compound; space group; case; theory; remark; result
elementary step HCl* + O* → OH* + Cl* on NiAl(110) with mixed Al/Ni termination; -; -; harmonic transition-state theory on r²SCAN+rVV10//rev-vdW-DF2; "the same calculation in rev-vdW-DF2 missed its lab check on barriers; a lower minimum lies just before the saddle"; "log10 of the forward rate constant in site⁻¹ s⁻¹ at 200 °C and unit coverages 13.0; log10 of the forward rate constant in site⁻¹ s⁻¹ at 300 °C and unit coverages 12.7; log10 of the forward rate constant in site⁻¹ s⁻¹ at 400 °C and unit coverages 12.5"
amorphous In-Ga-Zn oxide (In:Ga:Zn = 4:1:1); -; O atom (neighbours Ga at 1.80 Å (which has 4 O), Zn at 1.97 Å (4 O), In at 2.13 Å (6 O)), defect-free, quenched sample 1, 1 eV broadening, energy scale calibrated to ZnO's measured peak; r²SCAN with a full core hole; "such values missed their lab check; a learned potential made the glass"; "O K-edge onset energy (σ = 0.25 Mb) 532.25 eV; absorption-weighted mean photon energy ⟨E⟩ at the O K edge from 528 to 548 eV 538.26 eV; 1st peak energy in O K-XANES (of 2 peaks) 535.9 eV; O K-edge XAS peak position (peak 2 of 2) 538.4 eV"
a-In-Ga-Zn-O (In:Ga:Zn = 3:2:1) containing an H_i defect; -; -; HISS + transition-state theory with r²SCAN prefactors; "a learned potential made the glass; the activation energy is too high, to judge by measurements"; σ(Ea) of the defect diffusivity across samples, q = +1, T = 100–400 °C 0.21 eV
reaction TiCl4(gas) + 4 SiH4(gas) ⟶ TiSi2(solid) + 2 SiCl2(gas) + 8 H2(gas); -; -; CCSD(T) with measured sublimation enthalpies and rev-vdW-DF2's formation energy of the solid; -; 298 K reaction enthalpy 1.89 eV
Si-Si bond cleavage in Si(OH)2F-SiH3 (a cluster model of silicon) by HF in aqueous solution; -; explicit solvation by 3 further H2O, 1 mol dm⁻³ etchant, by an associative mechanism; LC-ωPBE-D3(BJ)/SMD//B3LYP-D4; this method missed its lab check; "Gibbs free energy of association of the separated reactants into the reactant complex at 25 °C 17.5 kJ/mol; ΔG(separated reactants → TS1) for Si-F formation with 2 H transfers at 25 °C 36.0 kJ/mol; free energy of the adduct intermediate relative to the isolated reactants at 25 °C 27.2 kJ/mol; ΔG(TS2) vs. separated reactants (Si–Si cleavage, 3 H transfers, 25 °C) 101.8 kJ/mol; free energy of the product complex with respect to the isolated reactants at 25 °C -100.4 kJ/mol"
4H-SiC; P63mc, no. 186; As(Si)–Va(Si), 4H polytype, charge -1, spin 1, on the quasi-cubic site of Si and the quasi-cubic site of Si, about C1 symmetry, nucleus: C with 3 Si at 1.83 to 1.84 Å, with the most spin; DD-PBE0 on HSE06 geometries; -; "A_iso(¹³C) 55.3 MHz; b(¹³C) (where A∥ = a + 2b) 28.0 MHz; net spin within the atom's Voronoi cell 0.644 electrons"
otherwise H-covered Si(001)-2×1, with one Sb atom just under the site; -; reaction Si2H6(g) → SiH3* + SiH3* (dissociative adsorption) at the two atoms of one dimer (bare Si and bare Si), 2.36 nm² cell; HSE06-D3(BJ)//r²SCAN+rVV10; "r2SCAN+rVV10 missed its lab check on barriers; a lower path may exist"; "ΔE‡ (from the adsorbed state) 1.58 eV; ETS − E(separated reactants) 0.93 eV; Ea,rev 2.74 eV; max(Ej − Ei) over all states i and later states j of the reaction path 1.58 eV"
transformation of surface-bound Ti(NH3)F2 into surface-bound Ti(NH2)(HF)F on the nitrogen/titanium-terminated (100) face of TiN; -; -; r²SCAN+rVV10//rev-vdW-DF2; "the same calculation in rev-vdW-DF2 missed its lab check; probably too high; only an estimate, as no saddle converged"; activation energy from the adsorbed reactant 2.29 eV
amorphous In-Ga-Zn oxide (In:Ga:Zn = 3:1:1); -; O atom (bonded to 3 In at 2.02 to 2.09 Å), defect-free, quenched sample 4; LAK on r²SCAN geometries; "such values missed their lab check; a learned potential made the glass"; ¹⁷O quadrupole coupling C_Q (eQV_zz/h) 3.70 MHz
monoclinic Ga2O3; -; point defect Mn(Ga), 4i Wyckoff site, 6 O neighbours, mean distance 2.00 Å; DD-RSH-CAM; this charge state isn't settled; "nearest-neighbour Mn–O distance, charge state +4 1.85 Å; Mn displacement from the ideal lattice site, charge state +4 0.06 Å; nearest-neighbour Mn–O distance, charge state +2 1.87 Å; Mn displacement from the ideal lattice site, charge state +2 0.05 Å; nearest-neighbour Mn–O distance, charge state +1 1.87 Å; Mn displacement from the ideal lattice site, charge state +1 0.05 Å"
the gas-phase dissociative ionization e⁻ + MgCp(NHMe) → Mg(NHMe)⁺ + Cp + 2 e⁻; -; -; r²SCAN-D4//ωB97X-D3(BJ); not checked against measurements; thermochemical threshold at 0 K 10.51 eV
polar orthorhombic (Pca2_1) Hf0.5Zr0.5O2, La on 6.25% of cation sites, Ga on 6.25% of cation sites, compensating O vacancies on 3.12% of O sites; -; at zero stress, one Hf14Zr14La2Ga2O62 SQS realization, spatially uniform switching, roles of polar and spacer layers exchanged; r2SCAN; "the same calculation in r2SCAN+rVV10 missed its lab check; real films switch at far lower fields"; "intrinsic switching field from the maximum slope of the energy path, forward 8.5 MV/cm; intrinsic coercive field for backward switching, from the steepest slope of the energy path 5.4 MV/cm"
1 ML H(fcc)/Ru(0001); -; "C atom (in C11H24HfN3, which has no bond to the surface; bonded to 3 H and N; 7.1 Å above the adsorbate-free surface's top heavy atom; one of 5 alike) of reacted HfCp(NMe2)3 (turned into C11H24HfN3 (with H from the slab, with no bond to the surface)), surface coverage 0.99 nm⁻²"; PBEsol ΔSCF on r²SCAN+rVV10 geometries; "its lab check passed, but had no case like this; other products may be lower; the hole is probably overscreened in this small cell; a charge-transfer final state, so the main line may lie higher"; C 1s core-level binding energy relative to EF (calibrated against one experimental peak) 287.12 eV
an isolated pair of neutral Cs and Hf atoms; -; lowest electronic state found, relative to the separate atoms; scalar-relativistic ωB97M-V; not checked against measurements; "pair interaction energy at an interatomic distance of 0.9 Å 482.1 eV; pair interaction energy at an interatomic distance of 1 Å 312.2 eV; pair interaction energy at an interatomic distance of 1.1 Å 206.5 eV"
InGaZnO4 quenched into the amorphous state at 3 K ps⁻¹; -; "O atom (neighbours Ga at 1.88 Å (which has 4 O), Zn at 2.00 Å (3 O), Zn at 2.10 Å (4 O), In at 2.18 Å (5 O); 2.97 Å from the defect) at an O vacancy (charge +2; the missing O was bonded to 1 In, 1 Ga and 2 Zn; nearest metals Zn at 2.2 Å, In at 2.5 Å, Ga at 2.7 Å, Zn at 3.0 Å and In at 3.5 Å)"; r2SCAN; "such values missed their lab check; a learned potential made the glass; includes a lasting rearrangement of the glass"; "¹⁷O quadrupole coupling C_Q (eQV_zz/h) -2.29 MHz; EFG asymmetry parameter η 0.59"
yttrium and tungsten co-doped ZrO2, monoclinic P21/c polymorph, 12.5% and 6.25% of cation sites respectively; -; stress-free, Zr26Y4W2O64 SQS supercell, one configuration; r²SCAN+rVV10; -; "mean Bader net atomic charge on yttrium 2.24 e; mean Bader net atomic charge on zirconium 2.68 e; mean Bader net atomic charge on tungsten 3.13 e; mean Bader net atomic charge on oxygen -1.33 e"